DFT results

1. Zn3BeAl8O16 in P-4m2, (211) facet: DFT (r2SCAN) (remark: may be polar) surface formation energy 1.92 J m-2
2. Ir3Ge2Te in P21/c: DFT-LDA crystallographic density Dx 14.19 g/cm3, E_hull (compound itself excluded from the hull) 106 meV atom⁻¹, Fermi-level density of states 0.37 per eV per atom
3. Cs3Sc(BO3)2 in P21: DFT (r2SCAN) crystallographic density Dx 3.86 g/cm3, E_hull (compound itself excluded from the hull) -14 meV atom⁻¹, energy of cohesion 5.59 eV/atom
4. tetragonal lanthanum dicarbide in I4/mmm, (110) facet: r²SCAN+rVV10 E_vac − EF 2.26 eV